Measurements on SiC (phase not stated) find a work function of 3.5 eV (apparent (Richardson) work function, thermionic emission). At the LDA level, a (11-20)-oriented surface of SiC (silicon carbide) [R-3m, #166] (9.3 Å thin film) shows a work function of 5.0 eV.
At the GGA-PBE level, V_O⁰ (site 5 of 6) in ordered Ga1.5Al0.5O3 [Cm, #8] (supercell of 30 atoms) shows a mean outward shift of the defect site's first shell of neighbours of -0.125 Å and a largest shift of a host atom of 0.602 Å.
At the r²SCAN level, Ga_Al (site 1 of 2) in Al2Ru4NbTi [P4/mmm, #123] (site fraction 1/8) shows a substitution energy of 0.6 eV.
At the GGA-PBEsol level, V_Si⁰ (next to 4 Ni) in Ni3CoSi8 [Pmmm, #47] (supercell of 24 atoms) shows a density of states within about 0.4 eV of the Fermi level of 0.261 states/eV per atom.
According to GGA-PBE, Ti_P⁰ in TiRbPBr2 [P-6m2, #187] (vs. pure elements, 35 atoms/cell) has a defect formation energy of 2.7 eV.
At the GGA-PBE level, a (100)-oriented surface of FeLiP [P4/nmm, #129] (7.3 Å thin film) (remark: doubtful) shows a work function of 4.2 eV.
At the PW91 level, ZnCdMn4S8 [F-43m] shows a density of states within about 0.4 eV of the Fermi level of 0.676 states/eV per atom, a spin polarisation near the Fermi level of -53.17 % and a largest spin moment on one atom of 2.154 μB.
According to r²SCAN, VTi2N3 [I4/mmm, #139] has a density of states within about 0.2 eV of the Fermi level of 0.519 states/eV per atom.
According to vdW-DF-cx, a (111)-oriented surface of fluorite-type cobalt disilicide (15.3 Å thin film) has a computed band gap of 0.0 eV.
In the lab, PbPTe3 (phase not stated) shows a density of 6.73 g/cm³. According to r²SCAN+rVV10, PbPTe3 [R-3, #148] has a lattice constant a of 7.458 Å, a lattice constant c of 21.16 Å, a density of 6.071 g/cm³, a mean distance to the nearest neighbour of 2.579 Å and a mean spacing of the layers of 7.052 Å.
According to r²SCAN, La2CeIr9 [R3m] (remark: doubtful: the average over energy may be far from the value at the Fermi level itself, and can even change the other way) has a density of states within about 0.4 eV of the Fermi level of 1.078 states/eV per atom.
At the GGA-PBE level, a (110)-oriented surface of chalcopyrite lithium indium telluride [I-42d, #122] (4.6 Å thin film) shows an electron affinity of 3.9 eV.